DFT results

a-InGaZnO4 model prepared by cooling at 3 K/ps, O atom (bonded to 1 In, 1 Ga and 1 Zn at 1.86 to 2.13 Å), sample 4, generated by quenching, no defect introduced; r2SCAN with semicore states (remark: such values missed their lab check; a learned potential made the glass; the sign means little, as η is near 1); quadrupole coupling C_Q of ¹⁷O 2.88 MHz